Calculated properties

## AuSb<sub>2</sub>S<sub>2</sub> (P2<sub>1</sub>/m)
HSE06 with spin–orbit coupling results
intrinsic S at T = 300 K along the principal axis with the smallest σ: 5 uV/K
intrinsic S at T = 600 K along the principal axis with the smallest σ: 8 uV/K
intrinsic S at T = 900 K along the principal axis with the smallest σ: 10 uV/K

## ordered Mg<sub>2</sub>Ge<sub>0.5</sub>Si<sub>0.5</sub> (R-3m)
r2SCAN results
rms thermal displacement of Mg atoms parallel to c at 298 K: 0.098 Å
square root of the mean-square displacement (MSD) of Mg along an axis normal to c at 298 K: 0.098 Å
rms thermal displacement of Ge atoms parallel to c at 298 K: 0.082 Å
square root of the mean-square displacement (MSD) of Ge along an axis normal to c at 298 K: 0.082 Å
rms thermal displacement of Si atoms parallel to c at 298 K: 0.083 Å
square root of the mean-square displacement (MSD) of Si along an axis normal to c at 298 K: 0.083 Å

## B2 PdCu (Pm-3m), at 600 K
r2SCAN results
3rd-order/2nd-order force ratio in percent for thermal displacements with classical statistics: 28
percentage share of four-phonon interactions in the scattering of heat-conducting phonons: 17
coherence contribution to lattice thermal conductivity in percent: 6

## ordered CdTe<sub>0.2</sub>S<sub>0.8</sub> (R3m), temp. 300 K
r²SCAN+rVV10 results
phonon frequency below which 50% of the heat is carried: 39 1/cm
phonon frequency below which 90% of the heat is carried: 95 1/cm

## La3ZnAlS7 (P63)
r2SCAN results
remark: signs depend on the cell's orientation
e<sub>14</sub>: 0.00 C/m²
e<sub>15</sub>: 0.14 C/m²
e<sub>31</sub>: 0.22 C/m²
e<sub>33</sub>: -1.23 C/m²

## Ba<sub>3</sub>Se<sub>2</sub>S (C2/c)
r²SCAN+rVV10 results
lattice vibrational free energy at 50 K: 19 meV atom⁻¹
lattice vibrational free energy at 100 K: 13 meV atom⁻¹
lattice vibrational free energy at 200 K: -15 meV atom⁻¹
lattice vibrational free energy at 298 K: -54 meV atom⁻¹
lattice vibrational free energy at 600 K: -220 meV atom⁻¹
lattice vibrational free energy at 1000 K: -499 meV atom⁻¹

## YLaO<sub>3</sub> (Imma), holes
r²SCAN with spin–orbit coupling results
thermoelectric power (TEP) at 600 K with doping of 1e+18 per cubic centimetre: 732 uV/K
thermoelectric power (TEP) at 600 K with doping of 1e+19 per cubic centimetre: 534 uV/K
thermoelectric power (TEP) at 600 K with doping of 1e+20 per cubic centimetre: 343 uV/K
thermoelectric power (TEP) at 600 K with doping of 1e+21 per cubic centimetre: 182 uV/K

## PdBr<sub>2</sub> (C2/c), holes
HSE06 with spin–orbit coupling results
maximum S²σ/τ at 300 K: 5.5 ×10¹⁰ W/(m K² s)
maximum S²σ/τ at 600 K: 14 ×10¹⁰ W/(m K² s)
maximum S²σ/τ at 900 K: 22 ×10¹⁰ W/(m K² s)